Task: estimate the PET-OMAD-S (machine-learned potential) result for RbBiTe2 (space group #166).
Answer: stiffness matrix element C44 19.92 GPa, Poisson's ratio (Voigt–Reuss–Hill average) 0.242, polycrystalline longitudinal elastic wave velocity vl 2.715 km s⁻¹, transverse sound velocity vt of the polycrystalline aggregate 1.585 km s⁻¹ and Debye temperature derived from elastic moduli 155.8 K

Q: What does PBEsol give for SrLaCuGa (space group #216)?
A: The bulk modulus K is 47 GPa.

Task: estimate the HSE06 result for ZnCoP2O7 (space group #1).
Answer: calculated band gap Eg 4.8 eV

Q: What does LC-ωPBE give for BeZnSi2P4 (space group I-4)?
A: The calculated band gap Eg is 6.3 eV.